At the r²SCAN level, CoGeAs (P21/c, no. 14) shows an elastic constant (C11) of 185 GPa, an elastic constant (C12) of 63.3 GPa, an elastic constant (C13) of 72.6 GPa, an elastic constant (C22) of 275 GPa, an elastic constant (C23) of 91.6 GPa and an elastic constant (C33) of 282 GPa.